Simulation summary

- ordered WS0.5Se1.5 [P3m1]: GFN1-xTB (tight binding) cell volume per atom 18.3 Å³/atom
- NiPtCo [P3m1], -1.5% biaxial strain in the (11-20) plane: PBEsol a 2.600 Å, c 6.100 Å, crystal density 14.35 g/cm3, mean nearest-neighbour distance 2.451 Å, shortest Ni–neighbor distance in the first coordination shell 2.384 Å, longest Ni bond length in the first coordination shell 2.652 Å
- Al2CdTe4 [P-42m]: mBEEF CBM effective mass 0.18 m_e
- ordered Hf0.5Zr0.5VO4 [P422]: PET-OMat-S (machine-learned potential) lowest Γ-point phonon frequency excluding acoustic modes (imaginary reported as negative) -104.9 cm^-1
- Ni2Se3 [R-3]: LAK DOS near EF (about ±0.2 eV) 0.572 states/eV per atom
- Al6N2P3Sb [Pm]: HSE06 DOS near EF (about ±0.4 eV) 0.059 states/eV per atom
- CuLaSb2O7Cl [P4/mmm], at 12 GPa: r2SCAN cell volume per atom 13.7 Å³/atom
- ordered Cd0.5Hg0.5BeSe2 [I-42m]: PET-OMat-S (machine-learned potential) heat of formation -0.53 eV per atom
- InZnGeAs3 [Cm], -3% biaxial strain in the (001) plane: MACE-MPA-0 (machine-learned potential) cell volume per atom 24.9 Å³/atom
- ZrPt6Al [P4/mmm]: PBEsol cell volume per atom 15.3 Å³/atom
- In5AgLa [P4/mmm]: SevenNet-0 (machine-learned potential) polycrystalline shear modulus in the Voigt-Reuss-Hill approximation 12.33 GPa, Young's modulus (Voigt–Reuss–Hill average) 33.90 GPa, elastic stiffness c11 57.79 GPa, elastic stiffness c12 37.41 GPa, elastic stiffness c13 39.80 GPa, elastic stiffness c33 56.82 GPa
- L10 AuCu [P4/mmm], -4.5% biaxial strain in the (100) plane: HSE06 DOS near EF (about ±0.2 eV) 0.208 states/eV per atom, ⟨vF⟩ 13.53 10⁵ m/s, mean in-plane normal stress in the tension-positive convention -6.383 GPa
- VHfO4 [P-42_1m], on the lattice of HfNbO4: HSE06 magnetic moment per atom 0.17 Bohr magnetons per atom
- ordered Ca2IrCoAl0.5Ga0.5 [C2]: MACE-MPA-0 (machine-learned potential) polycrystalline shear modulus in the Voigt-Reuss-Hill approximation 34.34 GPa, Young's modulus (Voigt–Reuss–Hill average) 88.81 GPa, Poisson's ratio νH in the Hill approximation 0.293, polycrystalline longitudinal elastic wave velocity vl 4.330 km s⁻¹, S-wave velocity of the polycrystalline material 2.343 km s⁻¹, elastic Debye temperature θD 286.1 K
- ε-TiO, +0.75% biaxial strain in the (0001) plane: PBEsol+DMFT largest persistent d-electron local moment in the paramagnet 0.026 Bohr magnetons, highest instantaneous on-site magnetic moment of the d electrons 1.476 Bohr magnetons, quasiparticle mass enhancement 1.220
- ZrPb2O6 [P-3m1]: PBEsol lowest Γ-point phonon frequency excluding acoustic modes (imaginary reported as negative) 78.56 cm^-1